DFT results

CdSe (space group R3m), at the lattice parameters of CdS
functional: HSE
calculated min. direct gap: 1.829 eV
observed: unstrained CdSe (α, P63mc): band gap = 1.74 eV (298 K)

SnPb2S2Te (space group P-3m1), +1.2% uniaxial deformation along [0001]
functional: r²SCAN
calculated min. direct gap: 0.447 eV